Calculated properties

* PbCeV2O8 (space group I-4m2): r2SCAN electric field gradient (EFG) V_zz at lead nuclei 5.08 ×10²¹ V/m², asymmetry parameter of the electric field gradient at Pb 0.00, electric field gradient (EFG) V_zz at cerium nuclei -3.92 ×10²¹ V/m², asymmetry parameter of the electric field gradient at Ce 0.00
* Co3Ta2Se8 (space group Pbam, no. 55): r2SCAN electric field gradient (EFG) V_zz at tantalum nuclei -13.9 ×10²¹ V/m², asymmetry parameter of the electric field gradient at Ta 0.06, Ta quadrupolar coupling magnitude 1064 MHz, highest nuclear quadrupole resonance frequency of tantalum 228 MHz
* Sc3Ni2PdSn3 (space group P-62m): r2SCAN electric field gradient (EFG) V_zz at tin nuclei -11.1 ×10²¹ V/m², asymmetry parameter of the electric field gradient at Sn 0.83
* NaSrPaO4 (space group Imma, no. 74): r2SCAN electric field gradient (EFG) V_zz at sodium nuclei 0.80 ×10²¹ V/m², asymmetry parameter of the electric field gradient at Na 0.70, Na quadrupolar coupling magnitude 2.01 MHz, highest nuclear quadrupole resonance frequency of sodium 1.08 MHz, electric field gradient (EFG) V_zz at strontium nuclei -9.26 ×10²¹ V/m², asymmetry parameter of the electric field gradient at Sr 0.97
* YMg2Cu4 (space group I4/mmm, no. 139): r2SCAN electric field gradient (EFG) V_zz at yttrium nuclei -1.01 ×10²¹ V/m², asymmetry parameter of the electric field gradient at Y 0.00, electric field gradient (EFG) V_zz at magnesium nuclei 0.23 ×10²¹ V/m², asymmetry parameter of the electric field gradient at Mg 0.00, Mg quadrupolar coupling magnitude 1.11 MHz, highest nuclear quadrupole resonance frequency of magnesium 0.332 MHz
* Y2ScIr2 (space group P4/mbm, no. 127): r2SCAN electric field gradient (EFG) V_zz at yttrium nuclei -6.15 ×10²¹ V/m², asymmetry parameter of the electric field gradient at Y 0.87, electric field gradient (EFG) V_zz at scandium nuclei 5.40 ×10²¹ V/m², asymmetry parameter of the electric field gradient at Sc 0.00, Sc quadrupolar coupling magnitude 28.7 MHz, highest nuclear quadrupole resonance frequency of scandium 6.15 MHz
* LaMn2Si2 (space group I4/mmm, no. 139): r2SCAN electric field gradient (EFG) V_zz at lanthanum nuclei 0.82 ×10²¹ V/m², asymmetry parameter of the electric field gradient at La 0.00, La quadrupolar coupling magnitude 4.11 MHz, highest nuclear quadrupole resonance frequency of lanthanum 0.881 MHz, electric field gradient (EFG) V_zz at manganese nuclei -0.33 ×10²¹ V/m², asymmetry parameter of the electric field gradient at Mn 0.00
* YMg2Co (space group Cmcm, no. 63): r2SCAN electric field gradient (EFG) V_zz at yttrium nuclei 4.95 ×10²¹ V/m², asymmetry parameter of the electric field gradient at Y 0.17, electric field gradient (EFG) V_zz at magnesium nuclei -1.21 ×10²¹ V/m², asymmetry parameter of the electric field gradient at Mg 0.59, Mg quadrupolar coupling magnitude 5.82 MHz, highest nuclear quadrupole resonance frequency of magnesium 1.65 MHz
* Sc8CoAg2 (space group C2/m, no. 12): r2SCAN electric field gradient (EFG) V_zz at cobalt nuclei -3.36 ×10²¹ V/m², asymmetry parameter of the electric field gradient at Co 0.49, Co quadrupolar coupling magnitude 34.2 MHz, highest nuclear quadrupole resonance frequency of cobalt 7.14 MHz, electric field gradient (EFG) V_zz at silver nuclei -8.75 ×10²¹ V/m², asymmetry parameter of the electric field gradient at Ag 0.35
* NaNd2OsO6 (space group P21/c): r2SCAN electric field gradient (EFG) V_zz at sodium nuclei 0.57 ×10²¹ V/m², asymmetry parameter of the electric field gradient at Na 0.61, Na quadrupolar coupling magnitude 1.44 MHz, highest nuclear quadrupole resonance frequency of sodium 0.763 MHz
* MgAgAl4 (space group C2/m, no. 12): r2SCAN electric field gradient (EFG) V_zz at magnesium nuclei 0.19 ×10²¹ V/m², asymmetry parameter of the electric field gradient at Mg 0.18, Mg quadrupolar coupling magnitude 0.906 MHz, highest nuclear quadrupole resonance frequency of magnesium 0.270 MHz, electric field gradient (EFG) V_zz at silver nuclei -1.09 ×10²¹ V/m², asymmetry parameter of the electric field gradient at Ag 0.51
* C17H17N3O2S (space group P21, no. 4): r²SCAN+rVV10 electric field gradient (EFG) V_zz at sulfur nuclei -1.66 ×10²¹ V/m², asymmetry parameter of the electric field gradient at S 0.18, S quadrupolar coupling magnitude 2.79 MHz, highest nuclear quadrupole resonance frequency of sulfur 1.40 MHz
* YbCuPb (space group P63/mmc, no. 194): r2SCAN electric field gradient (EFG) V_zz at copper nuclei 3.68 ×10²¹ V/m², asymmetry parameter of the electric field gradient at Cu 0.00, Cu quadrupolar coupling magnitude 19.6 MHz, highest nuclear quadrupole resonance frequency of copper 9.78 MHz, electric field gradient (EFG) V_zz at lead nuclei 36.8 ×10²¹ V/m², asymmetry parameter of the electric field gradient at Pb 0.00
* Rb2BrClF8 (space group Immm, no. 71): r2SCAN electric field gradient (EFG) V_zz at rubidium nuclei -2.32 ×10²¹ V/m², asymmetry parameter of the electric field gradient at Rb 0.44, Rb quadrupolar coupling magnitude 7.48 MHz, highest nuclear quadrupole resonance frequency of rubidium 3.86 MHz, electric field gradient (EFG) V_zz at bromine nuclei -157 ×10²¹ V/m², asymmetry parameter of the electric field gradient at Br 0.01
* Na2AgNbSe4 (space group I-42m, no. 121): r2SCAN electric field gradient (EFG) V_zz at niobium nuclei -0.97 ×10²¹ V/m², asymmetry parameter of the electric field gradient at Nb 0.00, Nb quadrupolar coupling magnitude 7.54 MHz, highest nuclear quadrupole resonance frequency of niobium 1.26 MHz, electric field gradient (EFG) V_zz at selenium nuclei 4.68 ×10²¹ V/m², asymmetry parameter of the electric field gradient at Se 0.46
* CaAgZn2Al2 (space group P-3m1, no. 164): r2SCAN electric field gradient (EFG) V_zz at zinc nuclei 2.59 ×10²¹ V/m², asymmetry parameter of the electric field gradient at Zn 0.00, Zn quadrupolar coupling magnitude 7.63 MHz, highest nuclear quadrupole resonance frequency of zinc 2.29 MHz, electric field gradient (EFG) V_zz at aluminum nuclei 1.28 ×10²¹ V/m², asymmetry parameter of the electric field gradient at Al 0.00
* VFe5 (space group P4/mmm): r2SCAN electric field gradient (EFG) V_zz at vanadium nuclei 0.57 ×10²¹ V/m², asymmetry parameter of the electric field gradient at V 0.00, V quadrupolar coupling magnitude 0.711 MHz, highest nuclear quadrupole resonance frequency of vanadium 0.152 MHz
* AlCr3VS8 (space group R3m): r2SCAN electric field gradient (EFG) V_zz at aluminum nuclei -0.148 ×10²¹ V/m², asymmetry parameter of the electric field gradient at Al 0.09, Al quadrupolar coupling magnitude 0.525 MHz, highest nuclear quadrupole resonance frequency of aluminum 0.157 MHz, electric field gradient (EFG) V_zz at chromium nuclei 1.75 ×10²¹ V/m², asymmetry parameter of the electric field gradient at Cr 0.98
* NiAuGa (space group Cmcm): r2SCAN electric field gradient (EFG) V_zz at nickel nuclei -1.90 ×10²¹ V/m², asymmetry parameter of the electric field gradient at Ni 0.80, Ni quadrupolar coupling magnitude 7.46 MHz, highest nuclear quadrupole resonance frequency of nickel 4.11 MHz, electric field gradient (EFG) V_zz at gallium nuclei -6.37 ×10²¹ V/m², asymmetry parameter of the electric field gradient at Ga 1
* AcPdGa (space group P-6m2): r2SCAN electric field gradient (EFG) V_zz at actinium nuclei -17.2 ×10²¹ V/m², asymmetry parameter of the electric field gradient at Ac 0.00, electric field gradient (EFG) V_zz at palladium nuclei 14.1 ×10²¹ V/m², asymmetry parameter of the electric field gradient at Pd 0.00, Pd quadrupolar coupling magnitude 224 MHz, highest nuclear quadrupole resonance frequency of palladium 67.3 MHz
* Y2TiIr4Ge3 (space group P-4m2): r2SCAN electric field gradient (EFG) V_zz at yttrium nuclei 2.84 ×10²¹ V/m², asymmetry parameter of the electric field gradient at Y 0.10, electric field gradient (EFG) V_zz at titanium nuclei 0.67 ×10²¹ V/m², asymmetry parameter of the electric field gradient at Ti 0.00, Ti quadrupolar coupling magnitude 4.01 MHz, highest nuclear quadrupole resonance frequency of titanium 0.858 MHz
* (H3O)Cr(H5O2)F5·2H2O (space group Pc, no. 7): r²SCAN+U+rVV10 electric field gradient (EFG) V_zz at chromium nuclei 2.68 ×10²¹ V/m², asymmetry parameter of the electric field gradient at Cr 0.16, Cr quadrupolar coupling magnitude 9.73 MHz, highest nuclear quadrupole resonance frequency of chromium 4.89 MHz
* Y2Co (space group Pnma, no. 62): r2SCAN electric field gradient (EFG) V_zz at cobalt nuclei -4.20 ×10²¹ V/m², asymmetry parameter of the electric field gradient at Co 0.17, Co quadrupolar coupling magnitude 42.7 MHz, highest nuclear quadrupole resonance frequency of cobalt 9.12 MHz
* Ba2InSn2 (space group C2/m): r2SCAN electric field gradient (EFG) V_zz at indium nuclei 2.21 ×10²¹ V/m², asymmetry parameter of the electric field gradient at In 0.58, In quadrupolar coupling magnitude 41.2 MHz, highest nuclear quadrupole resonance frequency of indium 6.69 MHz
* YBi2WO8 (space group Cmmm): r2SCAN electric field gradient (EFG) V_zz at tungsten nuclei 18.0 ×10²¹ V/m², asymmetry parameter of the electric field gradient at W 0.39
* CdGe2O5 (space group P-1): r2SCAN electric field gradient (EFG) V_zz at cadmium nuclei 12.5 ×10²¹ V/m², asymmetry parameter of the electric field gradient at Cd 0.84
* RbBeInCl4 (space group P21/m, no. 11): r²SCAN+rVV10 electric field gradient (EFG) V_zz at rubidium nuclei -2.56 ×10²¹ V/m², asymmetry parameter of the electric field gradient at Rb 0.24, Rb quadrupolar coupling magnitude 8.27 MHz, highest nuclear quadrupole resonance frequency of rubidium 4.18 MHz, electric field gradient (EFG) V_zz at beryllium nuclei -0.048 ×10²¹ V/m², asymmetry parameter of the electric field gradient at Be 0.56
* C14H15NO3S (space group P21, no. 4): r²SCAN+rVV10 electric field gradient (EFG) V_zz at nitrogen nuclei -9.84 ×10²¹ V/m², asymmetry parameter of the electric field gradient at N 0.32, N quadrupolar coupling magnitude 4.86 MHz, highest nuclear quadrupole resonance frequency of nitrogen 4.03 MHz, electric field gradient (EFG) V_zz at sulfur nuclei 3.46 ×10²¹ V/m², asymmetry parameter of the electric field gradient at S 0.32
* KYbSiS4 (space group P21, no. 4): r2SCAN electric field gradient (EFG) V_zz at potassium nuclei 0.90 ×10²¹ V/m², asymmetry parameter of the electric field gradient at K 0.55, K quadrupolar coupling magnitude 1.32 MHz, highest nuclear quadrupole resonance frequency of potassium 0.691 MHz, electric field gradient (EFG) V_zz at silicon nuclei -0.90 ×10²¹ V/m², asymmetry parameter of the electric field gradient at Si 0.64
* MgAg2Zn2 (space group P4/mbm, no. 127): r2SCAN electric field gradient (EFG) V_zz at magnesium nuclei 1.24 ×10²¹ V/m², asymmetry parameter of the electric field gradient at Mg 0.00, Mg quadrupolar coupling magnitude 5.95 MHz, highest nuclear quadrupole resonance frequency of magnesium 1.78 MHz, electric field gradient (EFG) V_zz at silver nuclei 4.56 ×10²¹ V/m², asymmetry parameter of the electric field gradient at Ag 0.14
* Ba3La2Ge4 (space group P21/c, no. 14): r2SCAN electric field gradient (EFG) V_zz at lanthanum nuclei -8.30 ×10²¹ V/m², asymmetry parameter of the electric field gradient at La 0.13, La quadrupolar coupling magnitude 41.3 MHz, highest nuclear quadrupole resonance frequency of lanthanum 8.84 MHz
* Ba5SiAt4 (space group I4/m, no. 87): r²SCAN+rVV10 electric field gradient (EFG) V_zz at silicon nuclei 1.92 ×10²¹ V/m², asymmetry parameter of the electric field gradient at Si 0.00, electric field gradient (EFG) V_zz at astatine nuclei 5.28 ×10²¹ V/m², asymmetry parameter of the electric field gradient at At 0.11